[r2SCAN] Mn-Ru-Pd-Sn compound MnRuPdSn (#119): magnetic moment = 0.0 μB/atom
[r2SCAN] cesium rubidium protactinium oxide (CsRbPaO4) (#107): magnetic moment = 0.0 μB/atom
[r2SCAN] Hf-Ti-Mn compound HfTi2Mn9 (#12): magnetic moment = 0.0 μB/atom
[r2SCAN] CaLaCo4Ge4 (P4/mmm): magnetic moment = 0.0 μB/atom
[r²SCAN+rVV10] lanthanum aluminum chromium selenide (La3AlCrSe7) (#1): magnetic moment = 0.0 μB/atom
[r2SCAN] Y2Sc2Ge2N (I4/mmm): magnetic moment = 0.1 μB/atom
[r2SCAN] tin molybdenum oxide (SnMoO4) (#65): magnetic moment = 0.3 μB/atom
[r2SCAN] Co-Pd-Zn compound CoPd8Zn2 (#12): magnetic moment = 0.3 μB/atom
[r²SCAN+U] Ni3Ti3Te2O16 (Cm): magnetic moment = 0.2 μB/atom
[r²SCAN+U] cesium potassium plutonium chloride (CsK2PuCl6) (#146): magnetic moment = 0.5 μB/atom
[r²SCAN+rVV10] potassium actinium plutonium telluride (K4Ac3PuTe8) (#166): magnetic moment = 0.3 μB/atom
[r2SCAN] Co2Ga2Ir2MnTi (#115): magnetic moment = 0.6 μB/atom